[PET-OMat-S (machine-learned potential)] Co6CuAu (space group P2/m): lowest optical phonon frequency at Γ (imaginary shown as negative) = 61.26 cm-1
[r2SCAN] La2Ni4InSi3 (space group P-4m2): electronic DOS in a window of about ±0.2 eV centered on the Fermi energy = 0.655 states/eV per atom